DFT results

HSE06 with spin–orbit coupling predicts that the Ga0.625Al0.375As/AlAs interface, coherently strained to (001)-oriented AlAs has a conduction band discontinuity ΔEc (positive if higher in AlAs) of -0.173 eV, a valence band discontinuity ΔEv (positive if higher in Ga0.625Al0.375As) of 0.379 eV, a calculated bandgap of Ga0.625Al0.375As of 1.79 eV and a calculated bandgap of AlAs of 1.99 eV. HSE06 with spin–orbit coupling predicts that the In0.3125Al0.6875As0.1875Sb0.8125/Ga0.8125In0.1875Sb interface, coherently strained to (001)-oriented InAs has a conduction band discontinuity ΔEc (positive if higher in Ga0.8125In0.1875Sb) of -0.510 eV, a valence band discontinuity ΔEv (positive if higher in In0.3125Al0.6875As0.1875Sb0.8125) of -0.389 eV, a calculated bandgap of In0.3125Al0.6875As0.1875Sb0.8125 of 1.34 eV and a calculated bandgap of Ga0.8125In0.1875Sb of 0.439 eV. a dielectric-dependent hybrid with spin–orbit coupling predicts that the β-AlGa0.5In0.5O3/β-In0.5Al0.5GaO3 interface, coherently strained to (010)-oriented β-Al0.25In0.5Ga1.25O3 has a conduction band discontinuity ΔEc (positive if higher in β-In0.5Al0.5GaO3) of -0.165 eV, a calculated bandgap of β-AlGa0.5In0.5O3 of 5.04 eV and a calculated bandgap of β-In0.5Al0.5GaO3 of 4.66 eV. a dielectric-dependent hybrid with spin–orbit coupling gives the SrZrO3/SrSnO3 interface, coherently strained to (001)-oriented SrSnO3 (remark: this method failed a lab check: barrier for electrons) a conduction band discontinuity ΔEc (positive if higher in SrSnO3) of -1.72 eV. HSE06 with spin–orbit coupling predicts that the In0.4375Ga0.5625As0.5625P0.4375/Ga0.5Al0.5As interface, coherently strained to (001)-oriented In0.4375Ga0.5625As0.5625P0.4375 has a conduction band discontinuity ΔEc (positive if higher in Ga0.5Al0.5As) of 0.505 eV, a valence band discontinuity ΔEv (positive if higher in In0.4375Ga0.5625As0.5625P0.4375) of 0.0549 eV, a calculated bandgap of In0.4375Ga0.5625As0.5625P0.4375 of 1.22 eV and a calculated bandgap of Ga0.5Al0.5As of 1.78 eV. HSE06 with spin–orbit coupling predicts that the In0.25Al0.1875Ga0.5625As0.25Sb0.75/GaSb0.8125As0.1875 interface, coherently strained to (001)-oriented InAs has a conduction band discontinuity ΔEc (positive if higher in GaSb0.8125As0.1875) of -0.110 eV, a valence band discontinuity ΔEv (positive if higher in In0.25Al0.1875Ga0.5625As0.25Sb0.75) of -0.112 eV, a calculated bandgap of In0.25Al0.1875Ga0.5625As0.25Sb0.75 of 0.643 eV and a calculated bandgap of GaSb0.8125As0.1875 of 0.422 eV. HSE06 with spin–orbit coupling predicts that the GaSb/Cd0.5Hg0.5Se interface, coherently strained to (110)-oriented GaSb (remark: this method failed a lab check: barrier for electrons) has a conduction band discontinuity ΔEc (positive if higher in Cd0.5Hg0.5Se) of -1.08 eV. HSE06 with spin–orbit coupling gives the Ga0.125In0.875P/InP interface, coherently strained to (110)-oriented Ga0.125In0.875P a conduction band discontinuity ΔEc (positive if higher in InP) of 0.0209 eV, a valence band discontinuity ΔEv (positive if higher in Ga0.125In0.875P) of -0.0466 eV, a calculated bandgap of Ga0.125In0.875P of 1.44 eV and a calculated bandgap of InP of 1.42 eV. HSE06 with spin–orbit coupling gives the Sn0.125Si0.875/Ge0.875Si0.125 interface, coherently strained to (001)-oriented Ge a conduction band discontinuity ΔEc (positive if higher in Ge0.875Si0.125) of 0.502 eV, a valence band discontinuity ΔEv (positive if higher in Sn0.125Si0.875) of -0.324 eV and a calculated bandgap of Ge0.875Si0.125 of 0.811 eV. HSE06 with spin–orbit coupling gives the In0.5Ga0.5As0.8125P0.1875/In0.75Ga0.25As0.3125P0.6875 interface, coherently strained to (001)-oriented InP a conduction band discontinuity ΔEc (positive if higher in In0.75Ga0.25As0.3125P0.6875) of 0.103 eV, a valence band discontinuity ΔEv (positive if higher in In0.5Ga0.5As0.8125P0.1875) of 0.199 eV, a calculated bandgap of In0.5Ga0.5As0.8125P0.1875 of 0.789 eV and a calculated bandgap of In0.75Ga0.25As0.3125P0.6875 of 1.09 eV. HSE06 with spin–orbit coupling gives the Hg0.125Zn0.4375Cd0.4375S0.4375Te0.5625/Hg0.125Mg0.875S0.25Se0.4375Te0.3125 interface, coherently strained to (001)-oriented ZnTe a conduction band discontinuity ΔEc (positive if higher in Hg0.125Mg0.875S0.25Se0.4375Te0.3125) of 0.273 eV, a valence band discontinuity ΔEv (positive if higher in Hg0.125Zn0.4375Cd0.4375S0.4375Te0.5625) of 0.624 eV, a calculated bandgap of Hg0.125Zn0.4375Cd0.4375S0.4375Te0.5625 of 1.24 eV and a calculated bandgap of Hg0.125Mg0.875S0.25Se0.4375Te0.3125 of 2.14 eV. a dielectric-dependent hybrid with spin–orbit coupling predicts that the PbHfO3/Pb0.5Sr0.5HfO3 interface, coherently strained to (001)-oriented Ba0.5Ca0.5HfO3 (remark: this method failed a lab check: barrier for electrons) has a conduction band discontinuity ΔEc (positive if higher in Pb0.5Sr0.5HfO3) of 0.709 eV. HSE06 with spin–orbit coupling predicts that Al0.875Ga0.125P/Al0.6875Ga0.3125As0.25P0.75 on AlP(001) has a conduction band discontinuity ΔEc (positive if higher in Al0.6875Ga0.3125As0.25P0.75) of 0.129 eV, a valence band discontinuity ΔEv (positive if higher in Al0.875Ga0.125P) of -0.341 eV, a calculated bandgap of Al0.875Ga0.125P of 2.24 eV and a calculated bandgap of Al0.6875Ga0.3125As0.25P0.75 of 2.03 eV. HSE06 with spin–orbit coupling predicts that InAs/In0.25Al0.25Ga0.5As0.5625Sb0.4375 on InP(001) has a conduction band discontinuity ΔEc (positive if higher in In0.25Al0.25Ga0.5As0.5625Sb0.4375) of 0.746 eV, a valence band discontinuity ΔEv (positive if higher in InAs) of -0.194 eV, a calculated bandgap of InAs of 0.319 eV and a calculated bandgap of In0.25Al0.25Ga0.5As0.5625Sb0.4375 of 0.871 eV. a dielectric-dependent hybrid with spin–orbit coupling predicts that the NaTaO3/PbGe0.75Zr0.25O3 interface, coherently strained to (001)-oriented SrTiO3 (remark: this method failed a lab check: barrier for electrons) has a conduction band discontinuity ΔEc (positive if higher in PbGe0.75Zr0.25O3) of -0.189 eV. a dielectric-dependent hybrid with spin–orbit coupling gives the β-Al0.5In0.25Ga1.25O3/β-Ga1.5Al0.5O3 interface, coherently strained to (001)-oriented β-Ga1.5Al0.5O3 a conduction band discontinuity ΔEc (positive if higher in β-Ga1.5Al0.5O3) of 0.239 eV, a calculated bandgap of β-Al0.5In0.25Ga1.25O3 of 5.24 eV and a calculated bandgap of β-Ga1.5Al0.5O3 of 5.55 eV. HSE06 with spin–orbit coupling predicts that CdS0.6875Se0.3125/Hg0.375Cd0.625S0.6875Se0.3125 on InP(001) has a conduction band discontinuity ΔEc (positive if higher in Hg0.375Cd0.625S0.6875Se0.3125) of -0.470 eV, a valence band discontinuity ΔEv (positive if higher in CdS0.6875Se0.3125) of -0.219 eV, a calculated bandgap of CdS0.6875Se0.3125 of 1.79 eV and a calculated bandgap of Hg0.375Cd0.625S0.6875Se0.3125 of 1.10 eV. HSE06 with spin–orbit coupling gives CdS0.1875Te0.8125/Hg0.5Mg0.5S0.125Se0.125Te0.75 on CdTe(110) a conduction band discontinuity ΔEc (positive if higher in Hg0.5Mg0.5S0.125Se0.125Te0.75) of -0.155 eV, a valence band discontinuity ΔEv (positive if higher in CdS0.1875Te0.8125) of 0.0634 eV, a calculated bandgap of CdS0.1875Te0.8125 of 1.04 eV and a calculated bandgap of Hg0.5Mg0.5S0.125Se0.125Te0.75 of 0.949 eV. HSE06 with spin–orbit coupling gives the Ga0.625In0.375As/Ga0.1875In0.8125P interface, coherently strained to (001)-oriented Ga0.625In0.375As a conduction band discontinuity ΔEc (positive if higher in Ga0.1875In0.8125P) of 0.321 eV, a valence band discontinuity ΔEv (positive if higher in Ga0.625In0.375As) of 0.441 eV, a calculated bandgap of Ga0.625In0.375As of 0.743 eV and a calculated bandgap of Ga0.1875In0.8125P of 1.51 eV. HSE06 with spin–orbit coupling predicts that the Cd0.75Zn0.25Se/Mg0.5625Cd0.4375Se interface, coherently strained to (001)-oriented Cd0.75Zn0.25Se has a conduction band discontinuity ΔEc (positive if higher in Mg0.5625Cd0.4375Se) of 0.511 eV, a valence band discontinuity ΔEv (positive if higher in Cd0.75Zn0.25Se) of 0.423 eV, a calculated bandgap of Cd0.75Zn0.25Se of 1.54 eV and a calculated bandgap of Mg0.5625Cd0.4375Se of 2.47 eV. HSE06 with spin–orbit coupling predicts that In0.3125Al0.6875N/GaN on GaN(0001) has a conduction band discontinuity ΔEc (positive if higher in GaN) of 0.211 eV and a calculated bandgap of GaN of 3.22 eV. HSE06 with spin–orbit coupling gives InP/Hg0.25Cd0.75S0.375Se0.625 on InP(110) (remark: this method failed a lab check: barrier for electrons) a conduction band discontinuity ΔEc (positive if higher in Hg0.25Cd0.75S0.375Se0.625) of -0.519 eV. HSE06 with spin–orbit coupling predicts that the MgS0.0625Se0.5625Te0.375/Cd0.9375Mg0.0625S0.1875Se0.8125 interface, coherently strained to (001)-oriented GaSb has a conduction band discontinuity ΔEc (positive if higher in Cd0.9375Mg0.0625S0.1875Se0.8125) of -1.29 eV, a valence band discontinuity ΔEv (positive if higher in MgS0.0625Se0.5625Te0.375) of 0.0180 eV, a calculated bandgap of MgS0.0625Se0.5625Te0.375 of 2.83 eV and a calculated bandgap of Cd0.9375Mg0.0625S0.1875Se0.8125 of 1.56 eV. a dielectric-dependent hybrid with spin–orbit coupling gives the β-Ga1.75In0.25O3/β-Al0.25In0.25Ga1.5O3 interface, coherently strained to (−201)-oriented β-Ga2O3 a conduction band discontinuity ΔEc (positive if higher in β-Al0.25In0.25Ga1.5O3) of 0.155 eV, a calculated bandgap of β-Ga1.75In0.25O3 of 4.87 eV and a calculated bandgap of β-Al0.25In0.25Ga1.5O3 of 5.05 eV.